formula	system	functional	remark	energy relative to 0.625 perovskite BaTiO3 + 0.375 perovskite BaZrO3 [meV per formula unit]
Zr-doped BaTiO3 perovskite (3 Zr replacing Ti per 8 f.u.)	one quasi-random realization, no residual stress	HSE06 on r2SCAN+rVV10 geometries	not checked against measurements	19.5